At the r2SCAN (VASP) level, Mg substituting for B at the (111) coherent twin boundary in cubic boron phosphide in F-43m (ortho-twin, in the -1 charge state) (remark: not checked against measurements; uncertain by about 0.005 eV from the potential step across the fault) shows a dopant segregation energy at the site closest to the fault plane, taken from the side of the polar fault with the lower dopant energy, negative values meaning segregation is favored of -0.092 eV and a minimum segregation energy over sites near the planar fault, for the side of the polar fault on which the defect has the lower energy, negative if bound to the fault of -0.202 eV.
According to r2SCAN on r2SCAN+rVV10 geometries, an F atom (in F5W; bonded to W; one of 5 alike) of reacted WF6 (split into F5W (on O) and F (on Si)) on amorphous SiO2 with a surface OH density of 4.1 nm⁻² (0.69 nm⁻² coverage) (remark: one small patch, and a learned potential made the glass; the surface is metastable, as it has a lower form; other products may be lower; less sure, as electrons probably drifted into a level that the hole pulls down) has a Q_Bader of F (final state, incl. core-hole charge) of 0.07 e and a ΔN_Bader of the adsorbate (core-hole state minus ground state, overestimates charge transfer) of 0.20.
At the r2SCAN molecular dynamics level, one impact of a neutral 14 eV Ar atom on graphite(0001) (incident at 60° from the normal, on a line that passes 1.79 Å from C at the top and 1.37 Å from C at the top, slab at 0 K, depths below the host's highest atom, negative above it) (remark: one trajectory, not a mean) shows a nearest-neighbor distance of the projectile at t = 1.3 fs of 3.46 angstrom, a nearest-neighbor distance of the projectile at t = 9.2 fs of 3.10 angstrom, a nearest-neighbor distance of the projectile at t = 17.1 fs of 2.86 angstrom, a nearest-neighbor distance of the projectile at t = 25.1 fs of 2.63 angstrom, a nearest-neighbor distance of the projectile at t = 33.3 fs of 2.36 angstrom and a nearest-neighbor distance of the projectile at t = 42 fs of 2.18 angstrom.
According to r2SCAN on r2SCAN+rVV10 geometries, one H2O molecule in amorphous SiN:H network in which H makes up 20% of the atoms (Si44N62H26 cell) (passing through a ring of 9 Si and 9 N at one periodic cell's bottleneck, centred 1.4 Å from the nearest atom of the undisturbed structure, closest contact 1.49 Å between H of the gas and N of the glass) (remark: not checked against measurements; the glass is a bond-switching model; for the intact gas, which may also react with the glass) has a permeation barrier (highest point on the lowest-barrier path through the glass, relative to the free gas) of 1.15 eV and a diffusion barrier (highest point on the lowest-barrier path through the glass, relative to the lowest-energy site) of 1.73 eV.
According to r2SCAN+rVV10, wurtzite Al0.75Sc0.25N with Ga on 33.3% of the cation sites (stress-free, one quasi-random Al20Ga16Sc12N48 cell, single domain) has a piezoelectric tensor component e33 at fixed internal coordinates of -0.68 C/m2, a relaxed-ion minus clamped-ion piezoelectric constant e33 of 2.53 C/m2 and a frozen-ion elastic constant C33 of 390 GPa.
According to TASK on r2SCAN geometries, ZnO:H (P63mc, [H] = 1.2×10²¹ cm⁻³, 2.78% of O sites) (periodic doping, neutral charge state, lattice vectors held at pristine r2SCAN values, 3m symmetry at the dopant, SOC off) (remark: the same calculation in HSE06 missed its lab check; another form is close in energy, and other methods may prefer it) has a calculated carrier-induced bandgap shift at matched electron density (undoped host, uniform neutralising background) of -0.068 eV, a blue shift of the absorption edge of the undoped host at the same electron concentration in jellium of 1.225 eV, an optical effective mass m*_opt of the dopant-free host with as many extra electrons and a uniform neutralizing background of 0.458 m0 and an unscreened free-carrier plasma energy of the undoped crystal with as many electrons and a uniform neutralising background of 1.88 eV.
According to a collision-limit estimate on CCSD(T)//PBE0-D3(BJ), the gas-phase reaction SnMe3I → SnMe3 + I (remark: not checked against measurements) has a log10(k∞,max/s⁻¹) at 200 °C of -16.2, a log10(k∞,max/s⁻¹) at 300 °C of -10.5 and a log10(k∞,max/s⁻¹) at 400 °C of -6.5.
At the LAK on r2SCAN geometries level, an H atom (neighbours In at 1.71 Å (which has 3 O), In at 2.39 Å (5 O); nearest O at 2.37 and 2.43 Å) at an O vacancy holding two H (charge 0; as two H on metals; the missing O was bonded to 3 In and 1 Ga; nearest metals Ga at 1.9 Å, In at 2.3 Å, In at 2.3 Å, In at 2.4 Å and In at 3.5 Å) in amorphous In-Ga-Zn oxide (In:Ga:Zn = 5:1:3) (remark: such values missed their lab check, which had only other elements; a learned potential made the glass) shows a ²H NMR quadrupolar coupling parameter C_Q of 0.062 MHz and an asymmetry ηQ of the quadrupole coupling tensor of 0.28.